Computed values

[DFT-PBEsol] stannite Cu2HgSnS4, (001) plane strained biaxially by -1.5%: E(ε) − E(0) = 2.145 meV per atom, average in-plane normal stress (+ tensile, − compressive) = -1.106 GPa
[r2SCAN+SOC] stannite Cu2HgGeS4, +2.25% [001]/[110] shear strain: E(ε) − E(0) = 1.233 meV per atom, shearing stress (τ) = 0.886 GPa
[MEAM (force field)] NiCu2 in P-3m1, under uniaxial strain of +2.25% in the [11-20] direction: E(ε) − E(0) = 2.798 meV per atom, uniaxial stress σ (positive in tension) = 3.298 GPa
[sX-LDA] PbSe2 in I4/mcm, +1.5% uniaxial strain along [100]: E(ε) − E(0) = 0.567 meV per atom, uniaxial stress σ (positive in tension) = 0.495 GPa
[rev-vdW-DF2] Ag3TaSSe3 in R3m, (0001) plane strained biaxially by -2.25%: E(ε) − E(0) = 2.201 meV per atom, average in-plane normal stress (+ tensile, − compressive) = -0.527 GPa
[DFT-PBEsol] ordered Ga0.5Al0.5P in R3m, (0001) plane strained biaxially by +1.5%: E(ε) − E(0) = 5.251 meV per atom, average in-plane normal stress (+ tensile, − compressive) = 2.728 GPa
[rev-vdW-DF2] SnPtS4 in P-3m1, +4.5% axial strain along [1-100] at fixed cross-section: E(ε) − E(0) = 18.70 meV per atom, uniaxial stress σ (positive in tension) = 6.357 GPa
[r2SCAN+SOC] CdGa4P4Se in R3m, +1% uniaxial strain along [0001], other dimensions held: E(ε) − E(0) = 1.129 meV per atom, uniaxial stress σ (positive in tension) = 1.664 GPa
[DFT-r2SCAN] wurtzite beryllia, under uniaxial strain of +1% in the [11-20] direction: E(ε) − E(0) = 0.774 meV per atom, uniaxial stress σ (positive in tension) = 4.007 GPa
[GFN1-xTB (tight binding)] SnGeSi in P3m1, (0001) plane strained biaxially by -1%: E(ε) − E(0) = 1.855 meV per atom, average in-plane normal stress (+ tensile, − compressive) = -1.078 GPa
[DFT-r2SCAN] ordered Al1.5In0.5S3 in Cm, (001) plane strained biaxially by +3%: E(ε) − E(0) = 10.72 meV per atom, average in-plane normal stress (+ tensile, − compressive) = 2.138 GPa
[r2SCAN+rVV10] ordered Ta0.5Nb0.5CoSi in P-4m2, (001) plane strained biaxially by -0.75%: E(ε) − E(0) = 2.208 meV per atom, average in-plane normal stress (+ tensile, − compressive) = -3.222 GPa
[PBEsol+D3] ZnAlAsSe in R3m, (0001) plane strained biaxially by -1%: E(ε) − E(0) = 2.116 meV per atom, average in-plane normal stress (+ tensile, − compressive) = -1.542 GPa
[r2SCAN+D3(BJ)-ATM] In4BAs2PSb2 in Cm, (001) plane strained biaxially by -1.6%: E(ε) − E(0) = 4.773 meV per atom, average in-plane normal stress (+ tensile, − compressive) = -1.831 GPa
[Tersoff (force field)] SC16 GaAs in Pa-3, +1% uniaxial strain along [001]: E(ε) − E(0) = 0.709 meV per atom, uniaxial stress σ (positive in tension) = 1.110 GPa
[DFT (LDA)] Mg4Zn2S4TeSe in Cm, +1.5% [001]/[010] shear strain: E(ε) − E(0) = 0.258 meV per atom, shearing stress (τ) = 0.244 GPa
[DFT-PBEsol] KLaTi2O6 in C2/m, under uniaxial strain of +1% in the [010] direction: E(ε) − E(0) = 0.773 meV per atom, uniaxial stress σ (positive in tension) = 1.481 GPa
[DFT-PBEsol] half-Heusler ScPtSb, (110) plane strained biaxially by -3%: E(ε) − E(0) = 29.55 meV per atom, average in-plane normal stress (+ tensile, − compressive) = -7.910 GPa
[DFT-PBEsol] Y2In2GaN5 in R-3m, -0.75% biaxial strain in the (10-10) plane: E(ε) − E(0) = 1.274 meV per atom, average in-plane normal stress (+ tensile, − compressive) = -2.233 GPa
[PET-OMat-S (machine-learned potential)] YAgSn2S4 in P2/m, under uniaxial strain of -2% in the [001] direction: E(ε) − E(0) = 1.729 meV per atom, uniaxial stress σ (positive in tension) = -1.135 GPa
[DFT-PBEsol] ordered AlP0.5Sb0.5 in P3m1, under uniaxial strain of -3% in the [11-20] direction: E(ε) − E(0) = 7.016 meV per atom, uniaxial stress σ (positive in tension) = -3.074 GPa
[rVV10] Sn3TeSe5 in R3, -0.75% biaxial strain in the (0001) plane: E(ε) − E(0) = 0.839 meV per atom, average in-plane normal stress (+ tensile, − compressive) = -0.656 GPa
[DFT-PBEsol] Cs2Li4Br5Cl in I-42m, +3.6% [100]/[001] shear strain: E(ε) − E(0) = 1.392 meV per atom, shearing stress (τ) = 0.441 GPa
[DFT-PBEsol] ilmenite-type ZnSiO3 in R-3, -2.25% uniaxial strain along [1-100], other dimensions held: E(ε) − E(0) = 6.364 meV per atom, uniaxial stress σ (positive in tension) = -10.26 GPa
[PET-MAD-S 1.6 (machine-learned potential)] MoN2 in P-6m2, -3% biaxial strain in the (0001) plane, other dimensions held: E(ε) − E(0) = 46.48 meV per atom, average in-plane normal stress (+ tensile, − compressive) = -28.89 GPa
[GAM] B2NP in Pmc21, (100) plane strained biaxially by -3.6%: E(ε) − E(0) = 47.01 meV per atom, average in-plane normal stress (+ tensile, − compressive) = -24.95 GPa
[SevenNet-l3i5 (machine-learned potential)] Ba3Au2Zn2As4 in P-3m1, +3% axial strain along [1-100] at fixed cross-section: E(ε) − E(0) = 6.278 meV per atom, uniaxial stress σ (positive in tension) = 2.373 GPa
[PET-MAD-S 1.6+D3(BJ) (machine-learned potential)] Fr2CdH4 in I4/mmm, +5.4% shear strain between [001] and [110] (remark: doubtful: it relaxed to a cell whose proportions differ from the given one's by over 8%): E(ε) − E(0) = 4.236 meV per atom, shearing stress (τ) = 0.401 GPa
[DFT-r2SCAN] ordered Ga2.5Al0.5NP2 in P3m1, (11-20) plane strained biaxially by +1.6%: E(ε) − E(0) = 5.453 meV per atom, average in-plane normal stress (+ tensile, − compressive) = 3.143 GPa
[MACE-MPA-0+D3(BJ) (machine-learned potential)] CdHgZn2S4 in Cm, +1.5% uniaxial strain along [010], other dimensions held: E(ε) − E(0) = 1.456 meV per atom, uniaxial stress σ (positive in tension) = 1.370 GPa
[PET-OMat-S (machine-learned potential)] Al3NPAs in Imm2, +1% axial strain along [010] at fixed cross-section: E(ε) − E(0) = 1.007 meV per atom, uniaxial stress σ (positive in tension) = 1.821 GPa
[MACE-MPA-0 (machine-learned potential)] Y3ScO6 in R-3, +2% uniaxial strain along [11-20]: E(ε) − E(0) = 3.063 meV per atom, uniaxial stress σ (positive in tension) = 3.402 GPa